- Sc5 Sn1 Zn2 (No. 140): r²SCAN λ at the reflectance dip 600 nm, dip reflectance 40 %